We ran RPBE on rescaled rev-vdW-DF2 geometries on gallium replacing one host atom in the outermost plane of the ruthenium (0001) surface (remark: the same calculation in rev-vdW-DF2 missed its lab check on pure metals) and found that its formation energy of substitutional Ga at the Ru site relative to GaH₃(g) − 3/2 H₂(g) and Ru(s) is -2.60 eV and its segregation energy relative to the equivalent site 4.2 Å below the surface (negative if this site is favored) is -1.41 eV.

We ran BEEF-vdW on rescaled rev-vdW-DF2 geometries on P in place of one Si atom in the top plane of the Ni/Si-terminated NiSi(010) surface (axes b < a < c) (remark: the same calculation in rev-vdW-DF2 missed its lab check on pure metals; run without spin, though it may be magnetic) and found that its formation energy of substitutional P at the Si site relative to PH₃(g) − 3/2 H₂(g) and Si(s) is -0.62 eV and its segregation energy relative to the equivalent site 5.0 Å below the surface (negative if this site is favored) is -0.60 eV.

We ran r2SCAN+rVV10 on rescaled rev-vdW-DF2 geometries on Ti substituting for one Al atom at a depth of 4.0 Å in Al-terminated Al₃Ta(110) (remark: the same calculation in rev-vdW-DF2 missed its lab check on pure metals) and found that its substitutional energy of Ti at the Al site (μ_Ti and μ_Al from the pure solids) is 0.32 eV.

We ran rev-vdW-DF2 on S in place of one Si atom 4.5 Å below the Si-terminated CoSi2(111) surface (remark: this method missed its lab check on pure metals; the thin clean slab is slightly more stable with its upper planes slid) and found that its E_sub (S from H₂S(g) − H₂(g), Si to Si(s)) is 0.80 eV and its segregation energy relative to the equivalent site 6.1 Å below the surface (negative if this site is favored) is 0.01 eV.

When magnesium replacing one host atom in the outermost plane of the tungsten (110) surface is calculated with BEEF-vdW on rescaled rev-vdW-DF2 geometries (remark: the same calculation in rev-vdW-DF2 missed its lab check on pure metals), the substitutional energy of Mg at the W site (μ_Mg and μ_W from the pure solids) is -0.15 eV and the segregation energy relative to the equivalent site 4.4 Å below the surface (negative if this site is favored) is -1.41 eV.

When I in place of one Si atom in the top plane of the Ru/Si-terminated CsCl-type RuSi(110) surface (optimized geometry has I off its nominal site) is calculated with r2SCAN+rVV10 on rescaled rev-vdW-DF2 geometries (remark: the same calculation in rev-vdW-DF2 missed its lab check on pure metals), the reaction energy for substituting I for Si, consuming HI(g) and yielding ½ H₂(g) and Si(s) is -0.15 eV and the segregation energy relative to the equivalent site 4.2 Å below the surface (negative if this site is favored) is -5.95 eV.

When the Si-terminated C54 TiSi₂(111) slab with Ti substituted at one Si site 3.1 Å below the surface (a < b < c setting) is calculated with r2SCAN+rVV10 on rescaled rev-vdW-DF2 geometries (remark: the same calculation in rev-vdW-DF2 missed its lab check on pure metals; the clean surface is partly reconstructed), the substitutional energy of Ti at the Si site (μ_Ti and μ_Si from the pure solids) is 0.22 eV and the segregation energy relative to the equivalent site 4.4 Å below the surface (negative if this site is favored) is -0.53 eV.

We ran RPBE on rescaled rev-vdW-DF2 geometries on a single B-for-Al substitution in the terminating Al plane of RuAl(100) (remark: the same calculation in rev-vdW-DF2 missed its lab check on pure metals; run without spin, though it may be magnetic) and found that its formation energy of substitutional B at the Al site relative to BH₃(g) − 3/2 H₂(g) and Al(s) is -0.35 eV and its segregation energy relative to the equivalent site 5.8 Å below the surface (negative if this site is favored) is -1.63 eV.

We ran r2SCAN+rVV10 on rescaled rev-vdW-DF2 geometries on substitutional Hf at a top-layer Al site of the Al/Ir-terminated IrAl(110) surface (remark: the same calculation in rev-vdW-DF2 missed its lab check on pure metals) and found that its substitutional energy of Hf at the Al site (μ_Hf and μ_Al from the pure solids) is -0.44 eV and its segregation energy relative to the equivalent site 4.4 Å below the surface (negative if this site is favored) is -0.81 eV.

We ran RPBE on rescaled rev-vdW-DF2 geometries on As in place of one Si atom 3.0 Å below the Si-terminated NiSi2(111) surface (remark: the same calculation in rev-vdW-DF2 missed its lab check on pure metals) and found that its formation energy of substitutional As at the Si site relative to AsH₃(g) − 3/2 H₂(g) and Si(s) is 0.48 eV and its segregation energy relative to the equivalent site 4.6 Å below the surface (negative if this site is favored) is 0.02 eV.

When Br in place of one Al atom 2.5 Å below the Al/Sc-terminated Al3Sc(111) surface is calculated with BEEF-vdW on rescaled rev-vdW-DF2 geometries (remark: the same calculation in rev-vdW-DF2 missed its lab check on pure metals; metastable, as the impurity lies over 1 eV lower away from the site), the reaction energy for substituting Br for Al, consuming HBr(g) and yielding ½ H₂(g) and Al(s) is 1.59 eV and the segregation energy relative to the equivalent site 4.9 Å below the surface (negative if this site is favored) is -0.39 eV.

We ran RPBE on rescaled rev-vdW-DF2 geometries on the In_Cu defect 1.0 Å beneath the Al-terminated (001) surface of θ-CuAl₂ (optimized geometry has In off its nominal site) (remark: the same calculation in rev-vdW-DF2 missed its lab check on pure metals) and found that its formation energy of substitutional In at the Cu site relative to InH₃(g) − 3/2 H₂(g) and Cu(s) is -1.00 eV and its segregation energy relative to the equivalent site 3.5 Å below the surface (negative if this site is favored) is -1.23 eV.

We ran r2SCAN+rVV10 on rescaled rev-vdW-DF2 geometries on the tetragonal MoSi₂(110) surface (Mo/Si-terminated) containing one Cu-on-Si point defect at a depth of 4.5 Å (remark: the same calculation in rev-vdW-DF2 missed its lab check on pure metals; run without spin, though it may be magnetic) and found that its substitutional energy of Cu at the Si site (μ_Cu and μ_Si from the pure solids) is 1.87 eV.

When O in place of one Ti atom 4.2 Å below the TiN(100) surface (optimized geometry has O off its nominal site) is calculated with RPBE on rescaled rev-vdW-DF2 geometries (remark: the same calculation in rev-vdW-DF2 missed its lab check on pure metals; run without spin, though it may be magnetic), the E_sub (O from H₂O(g) − H₂(g), Ti to Ti(s)) is 6.49 eV.

We ran r2SCAN+rVV10 on rescaled rev-vdW-DF2 geometries on Ta(110) with one Ta atom 2.2 Å below the surface replaced by Zn (remark: the same calculation in rev-vdW-DF2 missed its lab check on pure metals) and found that its substitutional energy of Zn at the Ta site (μ_Zn and μ_Ta from the pure solids) is 0.66 eV and its segregation energy relative to the equivalent site 4.6 Å below the surface (negative if this site is favored) is 0.31 eV.

We ran rev-vdW-DF2 on In in place of one Nb atom in the top plane of the Nb(110) surface (remark: this method missed its lab check on pure metals) and found that its formation energy of substitutional In at the Nb site relative to InH₃(g) − 3/2 H₂(g) and Nb(s) is -3.11 eV and its segregation energy relative to the equivalent site 4.6 Å below the surface (negative if this site is favored) is -0.86 eV.

We ran BEEF-vdW on rescaled rev-vdW-DF2 geometries on W substituting for one Nb atom at a depth of 3.3 Å in Si-terminated NbSi₂(101̄2) (remark: the same calculation in rev-vdW-DF2 missed its lab check on pure metals) and found that its substitutional energy of W at the Nb site (μ_W and μ_Nb from the pure solids) is 0.69 eV and its segregation energy relative to the equivalent site 4.1 Å below the surface (negative if this site is favored) is -0.02 eV.

When Ru in place of one Si atom 4.5 Å below the Si-terminated IrSi(011) surface (axes b < a < c) is calculated with r2SCAN+rVV10 on rescaled rev-vdW-DF2 geometries (remark: the same calculation in rev-vdW-DF2 missed its lab check on pure metals; a whole plane shifted sideways, so it may depend on the slab's size), the substitutional energy of Ru at the Si site (μ_Ru and μ_Si from the pure solids) is 3.30 eV.

When substitutional In at a top-layer Al site of the Al/Ni-terminated NiAl(110) surface is calculated with rev-vdW-DF2 (remark: this method missed its lab check on pure metals), the formation energy of substitutional In at the Al site relative to InH₃(g) − 3/2 H₂(g) and Al(s) is -1.81 eV and the segregation energy relative to the equivalent site 4.2 Å below the surface (negative if this site is favored) is -1.23 eV.

When Br in place of one Mo atom 2.1 Å below the Mo(110) surface is calculated with rev-vdW-DF2 (remark: this method missed its lab check on pure metals), the reaction energy for substituting Br for Mo, consuming HBr(g) and yielding ½ H₂(g) and Mo(s) is 3.56 eV and the segregation energy relative to the equivalent site 4.4 Å below the surface (negative if this site is favored) is 0.24 eV.

We ran rev-vdW-DF2 on Co/Si-terminated CoSi(100) with one Si atom 4.4 Å below the surface replaced by Ga (remark: this method missed its lab check on pure metals; the clean slab may be magnetic) and found that its formation energy of substitutional Ga at the Si site relative to GaH₃(g) − 3/2 H₂(g) and Si(s) is -0.76 eV.

We ran rev-vdW-DF2 on Hf in place of one Ir atom 2.2 Å below the stepped Ir(211) surface (remark: this method missed its lab check on pure metals) and found that its substitutional energy of Hf at the Ir site (μ_Hf and μ_Ir from the pure solids) is -2.84 eV and its segregation energy relative to the equivalent site 4.6 Å below the surface (negative if this site is favored) is -0.57 eV.

When substitutional Ge at the W site 5.1 Å below the Si-terminated (112) surface of tetragonal WSi₂ is calculated with RPBE on rescaled rev-vdW-DF2 geometries (remark: the same calculation in rev-vdW-DF2 missed its lab check on pure metals), the substitutional energy of Ge at the W site (μ_Ge and μ_W from the pure solids) is 3.94 eV.

We ran RPBE on rescaled rev-vdW-DF2 geometries on Ni in place of one Al atom in the top plane of the Al-terminated γ-TiAl(110) surface (indices of the four-atom cell) (remark: the same calculation in rev-vdW-DF2 missed its lab check on pure metals) and found that its substitutional formation energy referenced to ferromagnetic solid Ni and to solid Al is 0.25 eV and its segregation energy relative to the equivalent site 5.5 Å below the surface (negative if this site is favored) is -0.08 eV.

We ran rev-vdW-DF2 on molybdenum replacing one host atom in the outermost plane of the rhodium (100) surface (remark: this method missed its lab check on pure metals) and found that its substitutional energy of Mo at the Rh site (μ_Mo and μ_Rh from the pure solids) is -0.26 eV and its segregation energy relative to the equivalent site 3.7 Å below the surface (negative if this site is favored) is 0.56 eV.

When Pt substituting for one Si atom at a depth of 5.3 Å in Si-terminated ZrSi₂(021) (axes c < a < b) is calculated with rev-vdW-DF2 (remark: this method missed its lab check on pure metals), the substitutional energy of Pt at the Si site (μ_Pt and μ_Si from the pure solids) is -0.06 eV.

We ran r2SCAN+rVV10 on rescaled rev-vdW-DF2 geometries on O substituting for one Co atom 1.9 Å beneath the (0001) surface of ferromagnetic Co (optimized geometry has O off its nominal site) (remark: the same calculation in rev-vdW-DF2 missed its lab check on pure metals; metastable, as the impurity lies over 1 eV lower away from the site) and found that its substitutional defect formation energy E_f (μ_O from gas-phase H₂O minus H₂, μ_Co from the ferromagnetic elemental solid) is 3.02 eV and its segregation energy relative to the equivalent site 4.0 Å below the surface (negative if this site is favored) is 0.07 eV.

When germanium replacing one host atom in the outermost plane of the copper (100) surface is calculated with r2SCAN+rVV10 on rescaled rev-vdW-DF2 geometries (remark: the same calculation in rev-vdW-DF2 missed its lab check on pure metals), the substitutional energy of Ge at the Cu site (μ_Ge and μ_Cu from the pure solids) is -0.70 eV and the segregation energy relative to the equivalent site 5.4 Å below the surface (negative if this site is favored) is -0.66 eV.